Simulation summary

CsMoO₂F₃(011) surface (space group Imma, orthorhombic) | r²SCAN+rVV10 | E_surf: 0.20 J m-2
ordered LiTa₀.₅Nb₀.₅O₃(01-15) surface (space group R3, rhombohedral) | DFT-r2SCAN | E_surf: 1.25 J m-2
fcc titanium(100) surface | DFT-r2SCAN | E_surf: 1.74 J m-2; vs measured: Ti (phase not stated): mean surface energy 1.7 J/m² (high temperature, printed temperature unit doubtful)
MgGeSb₂(100) surface (space group I-42d, tetragonal) | r²SCAN+rVV10 (remark: may be polar) | E_surf: 0.76 J m-2
ZrCoP(013) surface (space group Pnma, orthorhombic), non-spin-polarized | DFT-PBEsol | E_surf: 2.32 J m-2
Zr₇N₈(1-11) surface (space group P-1, triclinic) | DFT-PBEsol | E_surf: 1.68 J m-2
CaYIr₄(100) surface (space group F-43m, cubic) | r²SCAN+rVV10 | E_surf: 2.26 J m-2
NdPt₂Zn₉(310) surface (space group I4₁/amd, tetragonal) | DFT-r2SCAN | E_surf: 1.25 J m-2
C11b niobium disilicide(101) surface | DFT-r2SCAN | E_surf: 2.02 J m-2
Ti₂V₄O₉(01-11) surface (space group P-3c1, trigonal) | r²SCAN+U+rVV10 | E_surf: 1.91 J m-2
Zn₃In₂Se₆(10-11) surface (space group R3, rhombohedral) | r²SCAN+rVV10 (remark: may be polar) | E_surf: 0.62 J m-2
NdVGe3 (space group P63/mmc), (21-30) surface | DFT-PBEsol | E_surf: 1.20 J m-2
Sc₁₆CrAl₄₇(001) surface (space group I4/mmm, tetragonal) | DFT-r2SCAN | E_surf: 1.48 J m-2
TiAg₃(121) surface (space group Pmmn, orthorhombic) | DFT-r2SCAN | E_surf: 1.25 J m-2
Ni2FeO2(BO3) (space group Pbam), (111) surface | r²SCAN+U | E_surf: 1.35 J m-2
Lu2CoRu3 (space group R-3m), (0001) surface | DFT-r2SCAN | E_surf: 2.09 J m-2
beta-silicon nitride(10-10) surface | DFT-r2SCAN | E_surf: 2.65 J m-2; vs measured: Si3N4 (phase not stated): mean surface energy 1.8 J/m² (powder, clean, not oxidised)
Ca₅Au₄(001) surface (space group P2₁/c, monoclinic) | DFT-r2SCAN | E_surf: 0.70 J m-2
TiPt2Cu (space group I4/mmm), (110) surface | r²SCAN+rVV10 | E_surf: 2.79 J m-2
C14 MgIr₂(10-13) surface | DFT-r2SCAN | E_surf: 2.05 J m-2
Zr₅CuPb₃(10-10) surface (space group P6₃/mcm, hexagonal) | DFT-r2SCAN | E_surf: 1.28 J m-2
Na3MoO4 (space group Pmn21), (001) surface | r²SCAN+U+rVV10 | E_surf: 0.56 J m-2
BiZr4Te3 (space group P-6m2), (10-12) surface | r²SCAN+D4 | E_surf: 1.21 J m-2
CaPt₄Si₂(311) surface (space group P4₂/mnm, tetragonal) | DFT-r2SCAN | E_surf: 1.44 J m-2